crystal, symmetry, system, functional, energy relative to the unstrained cell [meV/atom], "uniaxial stress, positive in tension [GPa]"
HZO, Pc, uniaxially strained by -0.5% along [100], MACE-MPA-0+D3(BJ) (machine-learned potential), 0.176, -0.951